SrPtO3 (Cmcm), (110) surface, 9.2 Å thick by DFT (r2SCAN) -> IP 4.6 eV
Hf2PtSe4Te2, neutral Pt(Se) (site 3 of 4) in a sheet, 27-atom simulation cell by mTASK -> IP 4.9 eV
Ni2PtF8, (001) film, about 8 Å thick (on the ordered crystal's own axes), with Cl for the outermost F by DFT-PBEsol -> IP 6.5 eV
MgZnTe2 (I-42d), (110) surface, 20.0 Å film by MS-PBEl -> IP 5.5 eV